InTaF6 (Fm-3m, cubic) by r2SCAN+rVV10 => theoretical density 3.38 g/cm3, energy relative to competing phases 64 meV/atom, cohesive energy 5.08 eV atom⁻¹
Dy4Mg2ZrGeO12 (P-1), U: 5, valence: 3 by r2SCAN+U, with Dy³⁺ and U = 5 eV => energy gap Eg including the 4f states at the r2SCAN+U level 4.83 eV